compound; symmetry; case; method; remark; result
C-type Dy₂O₃; -; Zr replacing Dy (Zr_Dy), 8a site, CN = 6 (O), d_avg = 2.28 Å; r²SCAN; -; Q_Bader(Zr), q = +1 2.66 e
β-ZrF4(-111); -; top Zr atom (originally bonded to 6 F) carrying 4 CH3 (the surface has 4 F fewer), 1.80 nm² cell; r2SCAN+rVV10; -; "net Bader charge on the Zr atom 2.26 e; sum of the Bader charges of the ligands -2.21 e; displacement of the Zr atom toward the vacuum 2.12 Å; minimum Zr-surface bond length 2.56 Å; CN of Zr to the surface (remaining bonds, excluding ligands) 1"
ordered Ga₀.₁₂₅Al₀.₈₇₅N; No. 8; Zr replacing Ga (Zr_Ga), alloy with ordered site occupancies; r²SCAN; -; Q_Bader(Zr), q = +1 2.31 e
β-SiC; -; Zr replacing Si (Zr_Si); r²SCAN; -; Q_Bader(Zr), q = 0 2.02 e
YAl₃N₄; No. 8; Zr replacing Y (Zr_Y), alloy with ordered site occupancies; r²SCAN; -; Q_Bader(Zr), q = +1 2.25 e
surface-fluorinated monoclinic ZrO₂(1̄11) (F coverage: 18.0 atoms/nm²); -; top Zr atom (originally bonded to already come out onto the surface, 6.4 Å from its site, and has 6 F) carrying 2 NMe2 (the surface has 2 F fewer), rebuilt surface geometry, in-plane cell area 1.33 nm²; r2SCAN+rVV10; "includes a rearrangement of the surface; the surface has many rebuilt forms, and lower ones may exist; the surface is metastable, as it has a lower form"; "net Bader charge on the Zr atom 2.52 e; sum of the Bader charges of the ligands -0.86 e; displacement of the Zr atom toward the vacuum -0.52 Å; minimum Zr-surface bond length 2.18 Å; CN of Zr to the surface (remaining bonds, excluding ligands) 4"
cubic Y2O3; Ia-3; Zr on Y's site, on the 8a site with 6 O neighbours at a mean 2.28 Å; r²SCAN; -; Q_Bader(Zr), q = +1 2.66 e
β-ZrF4(100) with one added ZrF4 unit; -; added Zr atom (originally bonded to 6 F) carrying 2 Cl (the surface has 2 F fewer), 1.54 nm² cell; r2SCAN+rVV10; -; "net Bader charge on the Zr atom 2.67 e; sum of the Bader charges of the ligands -1.15 e; displacement of the Zr atom toward the vacuum 0.01 Å; minimum Zr-surface bond length 2.08 Å; CN of Zr to the surface (remaining bonds, excluding ligands) 4"
As2Se3; C2/m; Zr on As's site, on the 4i site with 6 Se neighbours at a mean 2.68 Å; r2SCAN+rVV10; -; "Q_Bader(Zr), q = +1 2.01 e; Q_Bader(Zr), q = -1 1.95 e"
zinc-blende AlSb; -; Zr replacing Al (Zr_Al); r2SCAN+rVV10; -; "Q_Bader(Zr), q = +1 1.58 e; Q_Bader(Zr), q = 0 1.41 e; Q_Bader(Zr), q = -1 1.20 e"
2H-WSe₂; -; Zr replacing W (Zr_W); r2SCAN+rVV10; -; "Q_Bader(Zr), q = -1 1.75 e; Q_Bader(Zr), q = -2 1.72 e"
ZnInGaO4; R3m; Zr on Ga's site; r²SCAN; -; Q_Bader(Zr), q = +1 2.61 e